Simulation summary

## monoclinic Ga2O3, (V_Ga–Be_Ga) defect complex, charge -1, spin 1/2, on the Ga site with 4 O at a mean 1.84 Å and the Ga site with 6 O at a mean 2.00 Å, about C1 symmetry, nucleus: Ga with 4 O at 1.81 to 1.85 Å, 4.07 Å from the atom with the most spin
hybrid DFT (HSE06) results
remark: this charge is never the stable one; the ground state is unsure; the isotropic part lacks core polarization
⁶⁹Ga A-tensor eigenvalue of least magnitude: 3.51 MHz
gallium-69 hyperfine parameter along the principal axis of second-strongest coupling: 3.86 MHz
⁶⁹Ga principal hyperfine coupling constant (largest in magnitude): 6.24 MHz

## wurtzite GaN (P6_3mc), (Be_i–Mn_Ga) defect complex, charge +1, spin 5/2, about Cs symmetry, nucleus: Ga with 4 N at 1.90 to 1.96 Å, 3.0 Å from the atom with the most spin, mean of 2 alike
hybrid DFT (HSE06) results
remark: the isotropic part lacks core polarization
⁶⁹Ga A-tensor eigenvalue of least magnitude: 6.44 MHz
gallium-69 hyperfine parameter along the principal axis of second-strongest coupling: 7.36 MHz
⁶⁹Ga principal hyperfine coupling constant (largest in magnitude): 9.19 MHz